hafnium palladium germanide (Hf<sub>6</sub>Pd<sub>16</sub>Ge<sub>7</sub>) [No. 225] / LDA / magnetic moment per atom 0.00 μ_B/atom
TiTaCN [No. 123] / r2SCAN / magnetic moment per atom 0.00 μ_B/atom
Sr5V3O13 [P-6] / HSEsol / magnetic moment per atom 0.00 μ_B/atom
Ta<sub>12</sub>Ge<sub>2</sub>C<sub>11</sub> [No. 164] / r2SCAN / magnetic moment per atom 0.00 μ_B/atom